DFT results

Task: estimate the HSE06-D3(BJ)//r2SCAN+rVV10 result for MoO2Cl2 adsorbed on a full inhibitor layer of tris(dimethylamino)(methyl)silane (bound by SiMe(NMe2)3 + H* → SiC5H15N2* + C2H7N; 1.4 per nm²), less one molecule per cell, on amorphous SiO2 with 4.1 OH per nm² (1.45 nm² cell) (remark: not checked against measurements; one patch of a glass that a learned potential made; the slab has a lower form).
Answer: molecular adsorption energy, E(surface + molecule) − E(surface) − E(molecule) -0.97 eV